Calculated properties

LaY3BiTe3 [Pm-3m] / r2SCAN, for the best-conducting or the mean polarisation (remark: above a zero of ε1 at 1.59 eV that is too damped to count) / energy of the first plasmon for the polarisation of highest conductivity or averaged over polarisations: 15.31 eV
BF3 [P-1] / HSE06+D3 / calculated smallest direct gap: 10.69 eV / crystal density: 1.90 g/cc / signed distance to the hull of all other phases (positive above): -1084 meV/atom; vs measured: BF3 (phase not stated): density 1.87 g/cm³ (143 K, solid, relative density)